Simulation summary

Cr1 Fe4 Mn2 (P1, triclinic) by r2SCAN meta-GGA => formation energy from the elements 0.09 eV/atom
Al3 Mg1 Pd1 (Pnma, orthorhombic) by r2SCAN meta-GGA => formation energy from the elements -0.39 eV/atom
Au1 Cu2 Ti3 (P4mm, tetragonal) by r2SCAN meta-GGA => formation energy from the elements -0.19 eV/atom
TaH6C2O2Br3 (P-1, triclinic) by r2SCAN+rVV10 => formation energy from the elements -0.81 eV/atom
Al1 Ca1 Pt2 Sn1 (P4/nmm, tetragonal) by r2SCAN meta-GGA => formation energy from the elements -0.93 eV/atom
Ga1 Pd2 Sr2 (C2/c, monoclinic) by r2SCAN meta-GGA => formation energy from the elements -0.71 eV/atom
Au1 Cu4 Er1 (F-43m, cubic) by r2SCAN meta-GGA => formation energy from the elements -0.38 eV/atom
Pb3V2O8 (R-3m) by r2SCAN meta-GGA => formation energy from the elements -2.05 eV/atom; vs observed: Pb3V2O8 (P21/c): formation enthalpy = -2374 kJ/mol (298 K)